Simulation summary

crystal; system; functional; remark; segregation energy at the most favorable segregation site, referenced to the lowest-energy bulk Ir site (negative means segregation is favorable) [eV]
Al at the Σ11 (113)[1-10] symmetric tilt grain boundary in fcc Ir; 1.17 solute atoms per nm²; DFT (PBEsol); the same calculation in r2SCAN missed its lab check; -0.23